{"formula": "m-hafnium(IV) oxide", "case": "(S_{O} + Y_{Hf}) complex, global-minimum configuration found for each charge state", "xc": "r2SCAN meta-GGA", "remark": "not checked against measurements", "lowest diagonal component of the elastic dipole tensor in its principal axes, for charge state +1 and a Fermi level at the valence band edge (positive if it swells the crystal) [eV]": 15.4, "middle eigenvalue of the elastic dipole tensor, charge state +1, EF at the valence band maximum (positive for lattice expansion) [eV]": 21.5, "largest principal value of the elastic dipole tensor in charge state +1 with the Fermi level at the VBM (positive for lattice expansion) [eV]": 28.4}
{"formula": "monoclinic zirconium(IV) oxide", "sg": "P2_1/c", "case": "(Sr_{Zr} + Ti_{Zr}) complex, global-minimum configuration found for each charge state", "xc": "r2SCAN meta-GGA", "remark": "not checked against measurements", "lowest diagonal component of the elastic dipole tensor in its principal axes, for charge state -2 and a Fermi level at the valence band edge (positive if it swells the crystal) [eV]": 5.4, "middle eigenvalue of the elastic dipole tensor, charge state -2, EF at the valence band maximum (positive for lattice expansion) [eV]": 9.9, "largest principal value of the elastic dipole tensor in charge state -2 with the Fermi level at the VBM (positive for lattice expansion) [eV]": 23.4}